First-principles data

yttrium iron fluoride YFeF6 [#225] by r2SCAN+U (remark: has imaginary modes) -> minimum phonon frequency (negative if imaginary) -24 cm⁻¹, upper limit of the phonon spectrum 635 cm⁻¹